Computed values

| Compound | Space group | Theory | Formation energy [eV per atom] |
|---|---|---|---|
| Ba4OI6 | P63mc | r²SCAN+rVV10 | -2.31 |